First-principles data

[Cu(C6H18N4)]⁺(aq), roughly tetrahedral, singlet, ligand bound by 4 amine N; ligand, in any protonation state: triethylenetetramine by ωB97M-V/SMD//B3LYP-D4 with no outer waters => q_IAO(Cu) 0.67 e, intrinsic atomic orbital charge on the triethylenetetramine ligand 0.33 e, max q_IAO(H) 0.324 e
[Cu(H3SiO4)2]⁻ anion in water, linear, singlet, ligand bound by 2 O, protonated at O ×6; ligand, in any protonation state: silicate by ωB97M-V/SMD//B3LYP-D4 with no outer waters => q_IAO(Cu) 0.71 e, mean IAO group charge of a coordinated H3SiO4 unit -0.85 e, max q_IAO(H) 0.422 e